DFT results

HfO₂/SiO₂/Si₀.₇₅Ge₀.₂₅(001) (channel strained to Si), O atom (bonded to 2 Si at 1.60 to 1.64 Å with an angle of 143°; 5.0 Å from the defect's centre; 1.1 Å into the amorphous SiO2 from the Si0.75Ge0.25/SiO2 interface at the channel's upper face) at a Si vacancy with added 3 H (charge -1; 3.2 Å into the Si0.75Ge0.25 from the Si0.75Ge0.25/SiO2 interface at the channel's upper face) in a stack; HSE06 ΔSCF (remark: atoms' shifts narrowly missed their lab check; one small model of the interface; the alloy is an ordered stand-in); ΔEB(O 1s) relative to the same atom in the defect-free system: -0.25 eV
a-In-Zn-O (cation ratio In:Zn = 1:1), In atom (bonded to 6 O at 2.14 to 2.45 Å), pristine, quenched model 7; HSE06 on r2SCAN geometries (remark: such values missed their lab check, which had only other elements; a learned potential made the glass); ¹¹⁵In quadrupolar coupling constant C_Q: 159 MHz
a Ge dangling bond (backed by three Ge) near the interface of Al2O3 on Ge(001), 0.7 Å into the Ge from interface 1, the upper (001) face of Ge against Al2O3, total charge 0, reaction: among the atoms of Ge• + HCl, a step that breaks Ge-Ge, O-H and O-Al and forms Ge-H and Ge-Cl; r2SCAN (remark: one path at one site in one model; a more direct path may be much lower; only H's modes are counted; not checked against measurements); ZPE correction to the forward barrier (H): -0.198 eV; ZPE correction to the forward barrier (D): -0.140 eV; ZPE correction to the reverse activation energy (H): -0.098 eV; ΔZPE of the reverse barrier with deuterium: -0.069 eV; ZPE correction to the reaction energy (H): -0.100 eV; zero-point vibrational energy (ZPVE) correction to the energy of reaction, deuterium case: -0.070 eV
diamond(100)-(2×1), with one F on each dimer atom, etch step (*C)2(*CF)CF + H(g) → (*C)2CHF + *CF• (H• breaking the C-C dimer bond), 1.01 nm² cell; r2SCAN+rVV10; length of the newly formed C-H bond in the product: 1.06 angstrom
interstitial O atom in the vicinity of the a-Al₂O₃/a-InGaZnO₄ interface, d = 0.5 Å into a-InGaZnO₄ (interface 2), coordination 1 O + 1 Zn for charge +2 and 1 Al + 2 In + 1 Zn for charge -2; r2SCAN (remark: one site in one model; a metastable level in HSE06; the glass itself may hold the carrier; the same calculation in HSE06 missed its lab check); E(+1/0) − EV, with EV of amorphous InGaZnO₄: 0.68 eV
a single Si adatom on bare α-Al2O3(0001); r2SCAN+rVV10 (remark: not checked against measurements); E_ads (vs. isolated atom, negative = bound): -2.462 eV
MoN [Pnma], Zn migration by the vacancy mechanism, on Mo's site, paired with a vacancy of Mo, axes b < c < a; PBEsol on r2SCAN geometries (remark: the same calculation in r2SCAN missed its lab check; the perfect host can distort, which makes this less sure; a structure wasn't relaxed in its final electronic state); activation energy of diffusion at a fixed vacancy concentration: 3.09 eV
β-Si₃N₄ [P6₃/m, #176], substitutional magnesium on the silicon site adjacent to substitutional phosphorus on the silicon site, charge +1, spin 1, about C1 symmetry, nucleus: N with 2 Si at 1.74 Å and 1 Mg at 1.98 Å, with the most spin; HSE06; ¹⁴N isotropic hyperfine coupling constant: 11.7 MHz; nitrogen-14 anisotropic hyperfine parameter (A∥ − a)/2: 18.0 MHz; ¹⁴N nuclear quadrupole coupling constant: 5.06 MHz; η: 0.68; site spin magnetisation (Voronoi-cell integration): 0.747 electrons; s-projected spin magnetization within the atom's PAW sphere: 0.018 electrons